polar orthorhombic ZrO2 whose cation sites are 6.25% Gd and 3.12% Ce, with 1.56% of the O sites vacant to compensate, zero stress, one Zr29Gd2CeO63 SQS supercell, coherent switching, oxygen moving across the cation planes, Pbcm pathway
functional: r²SCAN
remark: the same calculation in r2SCAN+rVV10 missed its lab check; real films switch at far lower fields
intrinsic coercive field from the maximum slope of the switching path, forward: 14.2 MV/cm
ideal coercive field from the steepest point of the switching energy profile, backward: 17.5 MV/cm

wurtzite GaN with B on 16.7% of the cation sites, (0001) film at -2% biaxial strain, one quasi-random Ga40B8N48 cell, uniform polarization reversal through the layered hexagonal structure
functional: GGA-PBEsol
remark: the same calculation in r2SCAN+rVV10 missed its lab check; real films switch at far lower fields
intrinsic coercive field from the maximum slope of the switching path, forward: 45.4 MV/cm
ideal coercive field from the steepest point of the switching energy profile, backward: 43.2 MV/cm

wurtzite AlN alloyed with Zn and Ta at 33.3% and 16.7% of the cation sites, respectively, zero stress, single Al24Zn16Ta8N48 SQS, homogeneous polarization switching via the nonpolar h-BN-like phase
functional: r²SCAN
remark: the same calculation in r2SCAN+rVV10 missed its lab check; real films switch at far lower fields
intrinsic coercive field from the maximum slope of the switching path, forward: 14.4 MV/cm
ideal coercive field from the steepest point of the switching energy profile, backward: 17.1 MV/cm

polar orthorhombic HfO2 (space group 29) with a cation-site Ce fraction of 6.25%, biaxially strained (+1%) (111) film, single Hf30Ce2O64 SQS, coherent polarization reversal, O-crossing path through Pbcm (cation planes traversed)
functional: GGA-PBEsol
remark: the same calculation in r2SCAN+rVV10 missed its lab check; real films switch at far lower fields
intrinsic coercive field from the maximum slope of the switching path, forward: 17.9 MV/cm
ideal coercive field from the steepest point of the switching energy profile, backward: 18.1 MV/cm

polar orthorhombic Hf0.5Zr0.5O2 (space group 29) with a cation-site Ti fraction of 6.25%, (111) layer under equibiaxial strain of -1%, one Hf15Zr15Ti2O64 special quasi-random cell, domain-wall-free switching with interchange of spacer and polar sublayers
functional: r2SCAN+rVV10
remark: this method missed its lab check; another path to the same state is lower; real films switch at far lower fields
intrinsic coercive field from the maximum slope of the switching path, forward: 10.9 MV/cm
ideal coercive field from the steepest point of the switching energy profile, backward: 10.5 MV/cm

wurtzite AlN with Mg on 25% of the cation sites and Ti on 25% of the cation sites, stress-free, one quasi-random Al24Mg12Ti12N48 cell, uniform polarization reversal through the layered hexagonal structure
functional: LDA
remark: the same calculation in r2SCAN+rVV10 missed its lab check; probably an upper bound; real films switch at far lower fields
intrinsic coercive field from the maximum slope of the switching path, forward: 6.6 MV/cm
ideal coercive field from the steepest point of the switching energy profile, backward: 7.2 MV/cm

Ga-substituted polar orthorhombic Hf0.5Zr0.5O2 with Ga on 6.25% of cation sites and 1.56% of the O sites vacant to compensate it, biaxially strained (+1%) (001) film, single Hf15Zr15Ga2O63 SQS, coherent polarization reversal, O-crossing path through Pbcm (cation planes traversed)
functional: r²SCAN
remark: the same calculation in r2SCAN+rVV10 missed its lab check; real films switch at far lower fields
intrinsic coercive field from the maximum slope of the switching path, forward: 18.0 MV/cm
ideal coercive field from the steepest point of the switching energy profile, backward: 16.1 MV/cm

wurtzite AlN alloyed with Ca and Si at 16.7% and 16.7% of the cation sites, respectively, zero stress, single Al32Ca8Si8N48 SQS, homogeneous polarization switching via the nonpolar h-BN-like phase
functional: r²SCAN
remark: the same calculation in r2SCAN+rVV10 missed its lab check; real films switch at far lower fields
intrinsic coercive field from the maximum slope of the switching path, forward: 39.5 MV/cm
ideal coercive field from the steepest point of the switching energy profile, backward: 40.2 MV/cm

Mg-substituted polar orthorhombic ZrO2 with Mg on 3.12% of cation sites and 1.56% of the O sites vacant to compensate it, σ = 0, one Zr31MgO63 SQS supercell, coherent polarization reversal with polar/spacer layer exchange
functional: r²SCAN
remark: the same calculation in r2SCAN+rVV10 missed its lab check; real films switch at far lower fields
intrinsic coercive field from the maximum slope of the switching path, forward: 8.7 MV/cm
ideal coercive field from the steepest point of the switching energy profile, backward: 6.8 MV/cm

La/Ta co-substituted Pca2₁ ZrO2 (La on 12.5% of cation sites, Ta on 12.5% of cation sites), σ = 0, Zr24La4Ta4O64 SQS (one configuration), homogeneous P reversal through P4_2/nmc
functional: GGA-PBEsol
remark: the same calculation in r2SCAN+rVV10 missed its lab check; the polar phase is strongly distorted; real films switch at far lower fields
intrinsic coercive field from the maximum slope of the switching path, forward: 4.4 MV/cm
ideal coercive field from the steepest point of the switching energy profile, backward: 6.0 MV/cm

ZrO2 in space group Pca2₁ (No. 29), biaxial strain -2% in the (001) film plane, domain-wall-free switching along the path that swaps polar and spacer layers
functional: r2SCAN+rVV10
remark: this method missed its lab check; real films switch at far lower fields
intrinsic coercive field from the maximum slope of the switching path, forward: 11.9 MV/cm
ideal coercive field from the steepest point of the switching energy profile, backward: 12.1 MV/cm

ZrO2 in the polar orthorhombic Pca2_1 structure with Ce replacing 12.5% of the cations, the dopants filling adjacent (001) cation planes of the polar phase in turn, mechanically free Zr28Ce4O64 cell, single-domain switching, spacer layers turning polar and polar layers nonpolar
functional: LDA
remark: the same calculation in r2SCAN+rVV10 missed its lab check; real films switch at far lower fields
intrinsic coercive field from the maximum slope of the switching path, forward: 6.9 MV/cm
ideal coercive field from the steepest point of the switching energy profile, backward: 6.8 MV/cm